cobalt at the Σ5 (310)[001] symmetric tilt grain boundary in fcc copper, solute replacing Cu at 1.6 Å from the GB plane, coverage of 1 atom per 0.81 nm² by r2SCAN (remark: this method missed its lab check) -> impurity segregation energy with respect to the substitutional position in bulk Cu (negative = attractive) 0.03 eV
Bi at the Cu(111)/TaN(0001) coincidence interface with N-terminated WC-type TaN, interfacial solute density of one atom per 0.66 nm², 4:3 surface cells in coincidence at 30°, TaN side strained by -0.6% and -0.6% by r2SCAN (remark: not checked against measurements; an idealized interface, with no sites tried inside the TaN) -> ΔE_seg for the most stable segregation site, bulk Cu substitutional reference (negative = attractive) 0.15 eV